First-principles data

Within GFN1-xTB (tight binding), monoclinic niobium tungsten molybdenum sulfide NbWMoS₆ [Cm, no. 8] (biaxially strained by +1% in the (100) plane) is found to have a computed band gap E_g of 0.00 eV. Within LDA (VWN), Ti3Nb3Al2C4 [P3m1] is found to have a computed band gap E_g of 0.00 eV. beta-NaFeO2-type MgSiN₂ (+2.4% strain along [010], no Poisson relaxation) was studied in PBE+D3, where its computed band gap E_g equals 3.96 eV. Experimentally, unstrained MgSiN2 (Pna21) has a band gap of 5.6 eV (X-ray emission and absorption). Within PBEsol0, orthorhombic yttrium scandium aluminum nitride YScAlN₃ [Imm2, no. 44] is found to have a computed band gap E_g of 2.21 eV.